Task: estimate the r2SCAN meta-GGA result for a neutral Hf monovacancy (VHf) in HfZrAsP [P-3m1, #164] (32-atom supercell, referenced to the pure elements).
Answer: formation energy E_f 3.38 eV

Task: estimate the optB86b-vdW result for a Zn-for-Ni substitution (ZnNi) (next to 4 Al and 8 Ni) in Ni5Al3 [Cmmm, #65] (substitution level 1/20).
Answer: DOS near EF (about ±0.4 eV) 0.479 states/eV per atom

Task: estimate the DFT (PBEsol) result for HfZr5AlAs2 [Amm2, #38].
Answer: calculated bandgap energy 0.00 eV

Q: What does DFT (PBEsol) give for the (100) facet of NpNi2Ge2 [I4/mmm, #139] (6.0 Å slab) (remark: not the ground state)?
A: The highest spin moment of any atom is 3.804 μ_B.

Q: What does DFT (PBEsol) give for the (11-20) facet of chromium gallium carbide [R3m, #160] (7.1 Å slab)?
A: The surface energy γ is 2.69 J m-2.

Q: What does HSE06 hybrid DFT give for a neutral Cs vacancy in CsBe2I5 [C2] (32-atom cell)?
A: The calculated largest energy gap near the Fermi level is 4.837 eV, the calculated electronic gap between occupied and empty levels is 0.000 eV, the cell spin magnetic moment is 1 μ_B and the highest spin moment of any atom is 0.077 μ_B.

Task: estimate the HSEsol result for the (001) facet of Ti2NbGe6 [C222, #21] (20.2 Å slab).
Answer: work function 4.22 eV

Q: What does DFT (PBEsol) give for the (311) surface of fcc Ir [Fm-3m] (10.4 Å film)?
A: The work function is 5.40 eV.
Measurements on Ir (fcc, Fm-3m) find a work function of 5.27 eV (298 K).